Simulation summary

A Ga atom (bonded to 4 O; 3.80 Å from the defect) at interstitial H (charge +1; as a hydroxyl; nearest metals In at 2.7 Å, In at 2.8 Å, In at 3.0 Å, Ga at 3.2 Å and Ga at 3.3 Å) in low-density a-InGaZnO4 model with ρ = 5.53 g·cm⁻³ was studied in r2SCAN (remark: such values missed their lab check; a learned potential made the glass; includes a lasting rearrangement of the glass), where its quadrupole coupling C_Q of ⁷¹Ga equals 14.4 MHz and its field-gradient asymmetry η equals 0.12.
Within r2SCAN, a Ga atom (with a share of the trapped electrons; neighbours O at 1.81, 1.88 and 1.89 Å; nearest metal Zn at 2.70 Å; 3.35 Å from the defect) at interstitial H (charge -1; as a hydroxyl; nearest metals Zn at 2.2 Å, Zn at 2.4 Å, Zn at 2.5 Å, In at 3.0 Å and In at 3.1 Å) in amorphous In-Ga-Zn-O (In:Ga:Zn = 3:2:1) (remark: such values missed their lab check; a learned potential made the glass; the structure isn't a minimum in HSE06; it may ionize in a larger cell; metals trap two of the electrons, and in HSE06 such forms are almost never as stable as charge +1) is found to have a quadrupole coupling C_Q of ⁷¹Ga of 17.4 MHz and a field-gradient asymmetry η of 0.26.